{"compound": "2H-LaBr2", "space_group": "P63/mmc", "system": "sheet, 4 layers", "method": "DFT (LDA)", "electronic DOS in a window of about ±0.2 eV centered on the Fermi energy [states/eV per atom]": 1.428}